Calculated properties

r2SCAN on HSE06 geometries gives the Mg_In–V_In complex in bixbyite In2O3 (charge -1, spin 1/2, on the In site with 6 O at a mean 2.18 Å and the In site with 6 O at a mean 2.19 Å, about C1 symmetry, nucleus: In with 6 O at 2.09 to 2.49 Å, 3.33 Å from the atom with the most spin) (remark: the isotropic part lacks core polarization) a Fermi contact hyperfine parameter a of ¹¹⁵In of -36.5 MHz and an axial component of the ¹¹⁵In hyperfine tensor, (A∥ − a_iso)/2 of 0.81 MHz. PBEsol on HSE06 geometries predicts that the Li_Zn–N_O complex in monoclinic InGaZnO4 (P2/m, No. 10) (Ga and Zn ordered in rows, charge -1, spin 1/2, on the O site with 2 Ga and 2 Zn at a mean 2.03 Å, about Cs symmetry, nucleus: In with 6 O at 2.15 to 2.22 Å, 3.14 Å from the atom with the most spin) (remark: the isotropic part lacks core polarization) has a Fermi contact hyperfine parameter a of ¹¹⁵In of -28.5 MHz and an axial component of the ¹¹⁵In hyperfine tensor, (A∥ − a_iso)/2 of -0.24 MHz.